Q: What does HSE06 + SOC give for TlSe-type thallium monosulfide?
A: The undoped thermopower S at 600 K with relaxation time inversely proportional to the DOS is 150 uV/K and the undoped thermopower S at 900 K with relaxation time inversely proportional to the DOS is 160 uV/K.